[LDA] CsSrBi in P4/nmm (remark: without LO-TO splitting): top optical phonon = 132 cm-1
[PBEsol] Ga₂Al₂As₃Sb in No. 156 (remark: without LO-TO splitting): top optical phonon = 356 cm-1
[SevenNet-0 (machine-learned potential)] LaAu5 in F-43m (remark: without LO-TO splitting): top optical phonon = 182 cm-1
[HSE06] TaTiCo₃Cu in No. 160 (remark: without LO-TO splitting): top optical phonon = 423 cm-1
[MACE-MPA-0 (machine-learned potential)] BaLaC in No. 129 (remark: without LO-TO splitting): top optical phonon = 327 cm-1
[SevenNet-0 (machine-learned potential)] Ta2CoIrSi2 in P-4m2 (remark: without LO-TO splitting): top optical phonon = 336 cm-1
[PET-OMat-S (machine-learned potential)] NbFe₂Pd₈ in No. 12 (remark: without LO-TO splitting): top optical phonon = 206 cm-1
[MACE-MPA-0 (machine-learned potential)] VCo₅Al₂ in No. 166 (remark: without LO-TO splitting): top optical phonon = 328 cm-1
[PET-OMAD-S (machine-learned potential)] LaCuAuSn₂ in No. 119 (remark: without LO-TO splitting): top optical phonon = 197 cm-1
[HSE06] SnAg2SbBi2 in Cm (remark: without LO-TO splitting): top optical phonon = 124 cm-1
[LDA] β-uranium disilicide in No. 191, (101̄0) in-plane biaxial strain of +3% (remark: without LO-TO splitting): top optical phonon = 487 cm-1
[PET-MAD-S 1.6 (machine-learned potential)] MoWPt₄ in No. 12 (remark: without LO-TO splitting): top optical phonon = 203 cm-1
[PBEsol] Li₈Se₃SO₁₆ in No. 3 (remark: without LO-TO splitting): top optical phonon = 1115 cm-1
[MACE-MPA-0 (machine-learned potential)] V2Ag5 in I4/mmm (remark: doubtful: it relaxed to a cell whose proportions differ from the given one's by over 8%; without LO-TO splitting): top optical phonon = 188 cm-1
[MACE-MPA-0 (machine-learned potential)] Ba3ZnS4 in R-3c (remark: without LO-TO splitting): top optical phonon = 300 cm-1
[rVV10] CSe₂ (carbon diselenide) in No. 205 (remark: without LO-TO splitting): top optical phonon = 1236 cm-1
[HSE03] Ru₃Ni in No. 44 (remark: without LO-TO splitting): top optical phonon = 269 cm-1
[EAM (force field)] TiW8 in I4/mmm (remark: without LO-TO splitting): top optical phonon = 284 cm-1
[r2SCAN] TiAu₂Al in No. 123 (remark: without LO-TO splitting): top optical phonon = 265 cm-1
[PET-OMAD-S (machine-learned potential)] Y4ZrN5 in I4/m (remark: without LO-TO splitting): top optical phonon = 511 cm-1
[MACE-MPA-0 (machine-learned potential)] La₂Ir₂Ag in No. 65 (remark: without LO-TO splitting): top optical phonon = 138 cm-1
[MACE-MPA-0 (machine-learned potential)] Ba₂HfTaO₆ in No. 123 (remark: without LO-TO splitting): top optical phonon = 583 cm-1
[PET-OMat-S (machine-learned potential)] Ag₇Au₂Sn₃ in No. 156 (remark: without LO-TO splitting): top optical phonon = 146 cm-1
[r2SCAN] TlAuCdS₂ in No. 13 (remark: without LO-TO splitting): top optical phonon = 329 cm-1
[SevenNet-0 (machine-learned potential)] CrCu₃Al₂ in No. 65 (remark: without LO-TO splitting): top optical phonon = 296 cm-1
[SevenNet-l3i5 (machine-learned potential)] Hf2Pt6B in Fm-3m (remark: without LO-TO splitting): top optical phonon = 308 cm-1
[PBEsol] Cs₂AuCuTe₂ in No. 12 (remark: without LO-TO splitting): top optical phonon = 271 cm-1
[Stillinger-Weber (force field)] Hg2ZnSSe2 in Cmc21 (remark: without LO-TO splitting): top optical phonon = 430 cm-1
[HSE06] PuSi (plutonium monosilicide) in No. 221 (remark: doubtful; without LO-TO splitting): top optical phonon = 209 cm-1
[PBEsol] Ag₃Mn₃VSe₈ in No. 166 (remark: without LO-TO splitting): top optical phonon = 243 cm-1
[PET-OMAD-S (machine-learned potential)] In3AlP2Sb2 in Amm2 (remark: without LO-TO splitting): top optical phonon = 357 cm-1
[EAM (force field)] Mo₂Ni₇ in No. 12 (remark: doubtful: it relaxed to a cell whose proportions differ from the given one's by over 8%; without LO-TO splitting): top optical phonon = 418 cm-1